Calculated properties

| compound | case | functional | remark | Hf 4f7/2 BE (vs. E_vac of the adsorbate-free surface, one-point calibration to experiment) [eV] |
|---|---|---|---|---|
| F-terminated amorphous HfO2 (6.7 F nm⁻²) | surface Hf atom (bonded to 4 O and 2 F, and to Cl of the adsorbate; 3.2 Å below the adsorbate-free surface's top heavy atom) beside intact adsorbed HfCl4, coverage = 0.84/nm2 | PBEsol ΔSCF on r²SCAN+rVV10 geometries | its lab check passed, but had no case like this; one small patch, and a learned potential made the glass; the surface is metastable, as it has a lower form; its calibration, in a metal, may not carry over; a bond of the surface opens; less sure for a transition metal in a compound | 22.28 |